* La6PtZn5 (Cmmm), (100) surface, 7.8 Å film: PBEsol density of states within about 0.2 eV of the Fermi energy 0.928 states/eV per atom
* Al2 Mg3 Se6 (No. 146), Cu incorporated on the Mg sublattice, site fraction 1/9: r2SCAN cell length a 7.125 Å, cell length c 19.58 Å, ⟨d⟩ from the doped site to its 4 NNs 2.416 Å, relative change in volume per atom -1.168 %